[DFT (r2SCAN)] CoNi4Si10 (I4/m), (101) surface, 9.1 Å film: calculated band gap = 0.00 eV
[hybrid DFT (HSE06)] (10-10)-oriented trigonal Ba2 S3 Sr1 surface (P-3m1), 3.8 Å slab: calculated band gap = 2.23 eV
[hybrid DFT (HSE06)] rhombohedral Ge4 S3 Sn1 Te2 (R3m): calculated band gap = 0.45 eV
[DFT (r2SCAN)] rhombohedral C2 N2 Ta1 Zr3 (R-3m): calculated band gap = 0.00 eV